- GeO6SiSn [#149], under biaxial strain of -3% in the (0001) plane: optB88-vdW volume per atom 9.6 Å^3/atom
- AsMgPSn [#24], with the lattice vectors of MgGeAsP: r2SCAN computed bandgap energy 1.40 eV
- V2Fe [P-3m1], at 7.5 GPa: PBEsol volume per atom 11.4 Å^3/atom
- cubic F6MnZr, under biaxial strain of +1% in the (001) plane, other dimensions fixed: r²SCAN+rVV10 maximum site-projected spin moment 4.436 Bohr magnetons, strain energy 2.199 meV/atom, average in-plane normal stress (+ tensile, − compressive) 1.962 GPa
- InN6Y5 [#10], under biaxial strain of +2.4% in the (010) plane: HSE06 cell length a 6.082 Å, b-axis lattice constant 3.391 Å, c 8.565 Å, D_calc 6.048 g/cm3, avg. NN distance r_NN 2.421 Å, shortest Y–neighbor distance in the first coordination shell 2.421 Å
- TaCo [Cmcm]: r2SCAN D_calc 14.15 g/cm3, avg. NN distance r_NN 2.529 Å, cell length a 3.013 Å, b-axis lattice constant 9.485 Å, c 3.939 Å, average distance from the Co site to its 11 nearest neighbors 2.654 Å
- GaRhSr [#129], under biaxial strain of +0.75% in the (001) plane: OFR2 volume per atom 23.3 Å^3/atom
- PtRh4Au4 [I4/mmm]: HSE06 (remark: doubtful) E_f 0.11 eV atom⁻¹
- ordered Rb0.5K0.5CaSb [#99]: PBEsol (remark: without LO-TO splitting) ω_max(Γ) 199 cm^-1
- CsNaS2Zn [#15]: PBEsol volume per atom 25.7 Å^3/atom
- Hf2Nb3S12V3 [#1]: r2SCAN E_f -1.22 eV atom⁻¹
- ordered CdSe0.25S0.5Te0.25 [#6]: HSE06 maximum phonon frequency at Γ (simulation cell) 267.9 cm^-1, energy of mixing ΔE_mix (reference states: Cd4Se3Te and Cd4S3Te, both in space group Pm) -2.447 meV/atom
- BaCaO6Os [#143]: r²SCAN+D3(BJ)-ATM (remark: doubtful: it includes the strain energy of another functional's geometry) energy of mixing ΔE_mix (reference states: Ca2OsO6 and Ba2OsO6, both in space group P-3) 44.66 meV/atom
- B3NP2 [#44], uniaxial [010] strain of -3%: r2SCAN first-shell B bond distance (max.) 1.742 Å, average strain perpendicular to the loading direction 0.388 %
- LaTaO4 [Cmc21], -1.5% biaxial strain in the (100) plane: PBEsol strain energy 4.126 meV/atom, average in-plane normal stress (+ tensile, − compressive) -3.321 GPa
- CsH2N [#8]: HSE06 (remark: without LO-TO splitting) ω_max(Γ) 3475 cm^-1
- AlB5N6 [#156], under biaxial strain of +1.5% in the (0001) plane: PBEsol volume per atom 6.8 Å^3/atom
- BaCo2F6 [P-31m], +1.6% uniaxial strain along [11-20]: r2SCAN computed bandgap energy 1.86 eV
- Ge3LaMg4 [#123]: PET-OMAD-S (machine-learned potential) elastic stiffness coefficient c44 23.70 GPa, Poisson's ratio (Voigt–Reuss–Hill average) 0.292, aggregate compressional wave velocity V_P 4.528 km/s, polycrystalline shear wave velocity 2.452 km/s, Debye temperature Θ_D from the average sound velocity 292.0 K
- BaSe3 [#63]: rev-vdW-DF2 lowest zone-centre optic mode frequency (negative when imaginary) 43.46 cm^-1
- MgLuZn [P-62m]: PBEsol bulk modulus B_0 63 GPa
- AlAsIn2P2 [#119], P = 1 GPa: r2SCAN computed smallest valence-to-conduction band gap at the same k-point 1.450 eV
- ordered Cd0.2Hg0.6Zn0.2S [#160]: GW (G₀W₀@r²SCAN) computed smallest valence-to-conduction band gap at the same k-point 0.727 eV
- SeSn2 [#194]: HSE06 E_f -0.03 eV atom⁻¹